| compound | case | theory | remark | result |
|---|---|---|---|---|
| Ge(001)–HfO2 interface | added Cl atom (bonded to 1 Ge at 2.11 Å; 0.9 Å into the amorphous HfO2 from the interface) at a Ge dangling bond (backed by two Ge and one O) with added Cl (charge 0; 0.1 Å into the amorphous HfO2 from the interface) in a stack | r2SCAN ΔSCF on HSE06 geometries | atoms' shifts narrowly missed their lab check; one small model of the interface | Cl 2p3/2 peak position in binding energy (zero at the Ge VBM, one-point experimental calibration) 198.55 eV |
| homogeneous gas reaction in which CoH(PF3)3 oxidatively adds NH3 to afford CoH2(NH2)(PF3)3 | - | transition-state theory with Eckart tunneling on ωB97M-V//ωB97X-D3(BJ) | this method missed its lab check on rates; a lower saddle may exist; needs a change of spin, so may be far slower; may be far slower at low pressure; the pair may be trapped as a complex; a path in another spin may be far faster | log10 of the reaction probability per collision (100 °C, quintet path, high-pressure limit) -52.1; log10 of the reaction probability per collision (200 °C, quintet path, high-pressure limit) -41.7; log10 of the reaction probability per collision (300 °C, quintet path, high-pressure limit) -34.9; log10 of the reaction probability per collision (400 °C, quintet path, high-pressure limit) -30.1 |